Formula & Symmetry & System & Theory & Result \\
\hline
CuAl2 & I4/mcm & free-standing 1 nm diameter [100] nanowire, 33 atoms per repeat, as Al22Cu11 & r²SCAN & N$_{broken}$/N$_{bulk}$ for bonds no longer than 3.06 Å in the ideal cut 26 %; ratio of undercoordinated to total atoms N$_{uc}$/N$_{tot}$ for the ideal bulk truncation 64 % \\
TaP & No. 109 & suspended 0.6 nm diameter [100]-oriented nanowire, 6 atoms per unit cell, composition Ta$_3$P$_3$ & r²SCAN & N$_{broken}$/N$_{bulk}$ for bonds no longer than 3.03 Å in the ideal cut 33 %; ratio of undercoordinated to total atoms N$_{uc}$/N$_{tot}$ for the ideal bulk truncation 100 % \\
Pt & No. 225 & suspended 0.98 nm diameter [110]-oriented nanowire, 14 atoms/cell & GGA-PBEsol & N$_{broken}$/N$_{bulk}$ for bonds no longer than 3.32 Å in the ideal cut 25 %; ratio of undercoordinated to total atoms N$_{uc}$/N$_{tot}$ for the ideal bulk truncation 71 % \\
NiSi$_2$ & No. 225 & suspended 1.66 nm diameter [100]-oriented nanowire, 90 atoms per unit cell, composition Ni$_{30}$Si$_{60}$ & r²SCAN & N$_{broken}$/N$_{bulk}$ for bonds no longer than 2.8 Å in the ideal cut 14 %; ratio of undercoordinated to total atoms N$_{uc}$/N$_{tot}$ for the ideal bulk truncation 44 % \\
TiSi$_2$ & No. 70 & suspended 0.79 nm diameter [001]-oriented nanowire, crystal axes a, b, c in increasing length, each repeating unit containing 30 atoms as Ti$_{10}$Si$_{20}$ & r²SCAN & N$_{broken}$/N$_{bulk}$ for bonds no longer than 3.06 Å in the ideal cut 33 %; ratio of undercoordinated to total atoms N$_{uc}$/N$_{tot}$ for the ideal bulk truncation 87 % \\
CoAl & No. 221 & suspended 1.31 nm diameter [110]-oriented nanowire, 48 atoms per unit cell, composition Al$_{24}$Co$_{24}$ & GGA-PBEsol & N$_{broken}$/N$_{bulk}$ for bonds no longer than 2.93 Å in the ideal cut 20 %; ratio of undercoordinated to total atoms N$_{uc}$/N$_{tot}$ for the ideal bulk truncation 58 % \\
Os & P63/mmc & free-standing 0.95 nm diameter [10-10] nanowire, 24 atoms per repeat & r²SCAN & N$_{broken}$/N$_{bulk}$ for bonds no longer than 3.21 Å in the ideal cut 27 %; ratio of undercoordinated to total atoms N$_{uc}$/N$_{tot}$ for the ideal bulk truncation 75 % \\
IrAl & No. 221 & suspended 0.96 nm diameter [111]-oriented nanowire, 28 atoms per unit cell, composition Al$_{14}$Ir$_{14}$ & r²SCAN & N$_{broken}$/N$_{bulk}$ for bonds no longer than 3.11 Å in the ideal cut 27 %; ratio of undercoordinated to total atoms N$_{uc}$/N$_{tot}$ for the ideal bulk truncation 71 % \\
Rh & Fm-3m & free-standing 0.44 nm diameter [110] nanowire, 3 atoms per repeat & r²SCAN & N$_{broken}$/N$_{bulk}$ for bonds no longer than 3.23 Å in the ideal cut 56 %; ratio of undercoordinated to total atoms N$_{uc}$/N$_{tot}$ for the ideal bulk truncation 100 % \\
IrSi & No. 62 & suspended 0.59 nm diameter [001]-oriented nanowire, 12 atoms per unit cell, composition Ir$_6$Si$_6$ & r²SCAN & N$_{broken}$/N$_{bulk}$ for bonds no longer than 2.89 Å in the ideal cut 42 %; ratio of undercoordinated to total atoms N$_{uc}$/N$_{tot}$ for the ideal bulk truncation 92 % \\
RhAl & No. 221 & suspended 1.33 nm diameter [111]-oriented nanowire, 54 atoms per unit cell, composition Al$_{27}$Rh$_{27}$ & r²SCAN & N$_{broken}$/N$_{bulk}$ for bonds no longer than 3.09 Å in the ideal cut 19 %; ratio of undercoordinated to total atoms N$_{uc}$/N$_{tot}$ for the ideal bulk truncation 56 % \\
Co & No. 194 & suspended 0.87 nm diameter [2-1-10]-oriented nanowire, 14 atoms/cell & GGA-PBEsol & N$_{broken}$/N$_{bulk}$ for bonds no longer than 2.92 Å in the ideal cut 25 %; ratio of undercoordinated to total atoms N$_{uc}$/N$_{tot}$ for the ideal bulk truncation 71 % \\
Al3Sc & Pm-3m & free-standing 0.93 nm diameter [111] nanowire, 28 atoms per repeat, as Al21Sc7 & r²SCAN & N$_{broken}$/N$_{bulk}$ for bonds no longer than 3.47 Å in the ideal cut 31 %; ratio of undercoordinated to total atoms N$_{uc}$/N$_{tot}$ for the ideal bulk truncation 86 % \\